Q: What does PBEsol give for body-centered cubic elemental rubidium?
A: The lattice constant a is 5.565 Å.
Experimentally, Rb (Im-3m) has a = 5.62 Å (bcc, equilibrium value at absolute zero).

Q: What does PBEsol give for the (100) surface of MnP-type platinum monosilicide (14.0 Å film)?
A: The calculated band gap is 0.00 eV.
Experiment gives bulk PtSi (B31, Pnma) a band gap of 0 eV (a metal, no gap).